{"compound": "gaseous CS", "system": "name: carbon monosulfide", "method": "r2SCAN-D4//ωB97X-D3(BJ)", "remark": "not checked against measurements", "adiabatic electron affinity EA_ad [eV]": 0.32, "VDE of the anion [eV]": 0.44}